DFT results

Au at the Pd position (Au_Pd) (site 1 of 3) in Ca6Pd5 in #12 (1 in 15) was studied in DFT (r2SCAN), where its density of states within about 0.4 eV of the Fermi energy equals 0.366 states/eV per atom.
Within HSEsol, a (100) film of Au2Ag3 (about 10 Å thick, with Cd for the outermost Ag) is found to have a WF of 4.5 eV.
Within OFR2, Ag15In4Bi in #123 (remark: doubtful) is found to have a density of states within about 0.4 eV of the Fermi energy of 0.319 states/eV per atom.
Within HSE12s, Mn2Fe2PtNi in #38 is found to have a calculated band gap of 0.0 eV.